[vdW-DF-cx] GeBi₂Te₄ in R-3m, #166, two-dimensional structure, 2 layers: ionization potential = 5.1 eV